Computed values

HSE06 on r²SCAN geometries gives an O atom (bonded to 2 In and 2 Zn at 2.04 to 2.19 Å) in amorphous In-Zn oxide (In:Zn = 1:2) (defect-free, quenched sample 4) (remark: such values missed their lab check; a learned potential made the glass) a ¹⁷O C_Q of 3.39 MHz.